ωB97M-V//ωB97X-D3(BJ) predicts that the gas-phase electron–SbOCl2 collision process yielding the SbOCl⁺ fragment ion, a neutral Cl atom and 2 free electrons (remark: not checked against measurements) has a thermodynamic threshold (T = 0 K) of 11.71 eV. r2SCAN-D4//ωB97X-D3(BJ) gives the gas-phase ion-pair formation e⁻ + ZrMeF2 → ZrMeF⁺ + F⁻ + e⁻ (remark: not checked against measurements) a thermodynamic threshold (T = 0 K) of 10.28 eV. B2GP-PLYP-D3(BJ)//ωB97X-D3(BJ) gives the CBrI2 + Cl⁻ channel of DEA to gaseous CClBrI2 (remark: not checked against measurements) a thermodynamic threshold (T = 0 K) of -0.71 eV. PBE0-D3(BJ)//ωB97X-D3(BJ) predicts that the electron-induced dipolar dissociation of gaseous ScCl3(C2H4) into Cl⁻ and ScCl2(C2H4)⁺ (remark: not checked against measurements) has a thermodynamic threshold (T = 0 K) of 8.05 eV. PBE0-D3(BJ)//ωB97X-D3(BJ) predicts that the gas-phase dissociative ionization e⁻ + ZnCl(Me-amd) → ZnCl + Me-amd⁺ (rearranged) + 2 e⁻ (Me-amd: N,N'-dimethylacetamidinato) (remark: not checked against measurements) has a thermodynamic threshold (T = 0 K) of 11.76 eV. B2GP-PLYP-D3(BJ)//ωB97X-D3(BJ) predicts that the In(OH2) + H⁻ channel of DEA to gaseous InH(OH2) (remark: not checked against measurements) has a thermodynamic threshold (T = 0 K) of 2.00 eV. CCSD(T)//ωB97X-D3(BJ) predicts that the gas-phase DEA channel ZnCl2(NH3) + e⁻ → ZnCl(NH3)⁻ (as loosely bound fragments) + Cl (remark: not checked against measurements) has a thermodynamic threshold (T = 0 K) of 2.93 eV. B2GP-PLYP-D3(BJ)//ωB97X-D3(BJ) gives the polar dissociation of an isolated CoF2(NH2) molecule to CoF2⁻ and NH2⁺ by electron impact (remark: not checked against measurements; spin-contaminated) a thermodynamic threshold (T = 0 K) of 10.80 eV. ωB97M-V//ωB97X-D3(BJ) gives the SiFBrI + H⁻ channel of DEA to gaseous SiHFBrI (remark: not checked against measurements) a thermodynamic threshold (T = 0 K) of 3.06 eV. B2GP-PLYP-D3(BJ)//ωB97X-D3(BJ) gives gas-phase dissociative attachment (e + Mo(C4H6)(CO)3 → CO + Mo(C4H6)(CO)2⁻) (ligand: butadiene) (remark: not checked against measurements) a thermodynamic threshold (T = 0 K) of 0.56 eV. B2GP-PLYP-D3(BJ)//ωB97X-D3(BJ) gives the gas-phase ion-pair formation e⁻ + Hf(iPr)Cl3 → Hf(iPr)Cl2⁺ (rearranged) + Cl⁻ + e⁻ (remark: not checked against measurements) a thermodynamic threshold (T = 0 K) of 8.52 eV. ωB97M-V//ωB97X-D3(BJ) gives the gas-phase dissociative ionization e⁻ + RuCp(CO) → Ru(CO)⁺ + Cp + 2 e⁻ (remark: not checked against measurements; unsure, as CCSD(T) disagrees) a thermodynamic threshold (T = 0 K) of 10.96 eV. ωB97M-V//ωB97X-D3(BJ) predicts that dissociative ionization of gaseous GeCl2(NH3) to GeCl2⁺ + NH3 + 2e⁻ by electron impact (remark: not checked against measurements) has a thermodynamic threshold (T = 0 K) of 10.97 eV. B2GP-PLYP-D3(BJ)//ωB97X-D3(BJ) gives the gas-phase dissociative electron attachment e⁻ + ZnCl(NEt2) → Zn(NEt2)⁻ + Cl (remark: not checked against measurements) a thermodynamic threshold (T = 0 K) of 3.33 eV. PBE0-D3(BJ)//ωB97X-D3(BJ) predicts that the gas-phase ion-pair formation e⁻ + C3H8 → nPr⁺ (rearranged) + H⁻ + e⁻ (parent molecule: propane) (remark: not checked against measurements) has a thermodynamic threshold (T = 0 K) of 10.75 eV. CCSD(T)//ωB97X-D3(BJ) predicts that the gas-phase dissociative ionization e⁻ + TiMeF3 → TiMeF2 + F⁺ + 2 e⁻ (remark: not checked against measurements) has a thermodynamic threshold (T = 0 K) of 23.43 eV. B2GP-PLYP-D3(BJ)//ωB97X-D3(BJ) predicts that the gas-phase dissociative electron attachment e⁻ + Si(NHSiMe3) → Si + NHSiMe3⁻ (remark: not checked against measurements) has a thermodynamic threshold (T = 0 K) of 2.84 eV. r2SCAN-D4//ωB97X-D3(BJ) gives the polar dissociation of an isolated As(O)H2 molecule by electron impact to isomerized As(O)H⁺ and H⁻ (remark: not checked against measurements) a thermodynamic threshold (T = 0 K) of 9.42 eV. ωB97M-V//ωB97X-D3(BJ) predicts that the gas-phase dissociative electron attachment e⁻ + InMe2(dmp) → InMe(dmp) + CH3⁻ (dmp: 3-dimethylaminopropyl) (remark: not checked against measurements) has a thermodynamic threshold (T = 0 K) of 2.80 eV. ωB97M-V//ωB97X-D3(BJ) predicts that the gas-phase dissociative ionization e⁻ + CoEt(CO)3 → Co(CO)3 + C2H5⁺ + 2 e⁻ (remark: not checked against measurements; the double hybrid and the other functionals disagree) has a thermodynamic threshold (T = 0 K) of 9.67 eV. CCSD(T)//ωB97X-D3(BJ) gives the gas-phase dissociative electron attachment e⁻ + SiH2(NEtMe) → SiH2⁻ + NEtMe (remark: not checked against measurements) a thermodynamic threshold (T = 0 K) of 1.88 eV. PBE0-D3(BJ)//ωB97X-D3(BJ) gives the gas-phase dissociative electron attachment e⁻ + c-C3H6 → C3H5⁻ (SMILES [CH]1CC1) + H (parent molecule: cyclopropane) (remark: not checked against measurements) a thermodynamic threshold (T = 0 K) of 4.26 eV. B2GP-PLYP-D3(BJ)//ωB97X-D3(BJ) gives the gas-phase ion-pair formation e⁻ + Co(MeCp)H → Co(MeCp)⁺ + H⁻ + e⁻ (remark: not checked against measurements) a thermodynamic threshold (T = 0 K) of 9.03 eV. B2GP-PLYP-D3(BJ)//ωB97X-D3(BJ) gives the gas-phase ion-pair formation e⁻ + Rh(MeCp)(CO)2 → Rh(CO)2⁺ + MeCp⁻ + e⁻ (remark: not checked against measurements; a ground state's spin is unsure) a thermodynamic threshold (T = 0 K) of 10.41 eV.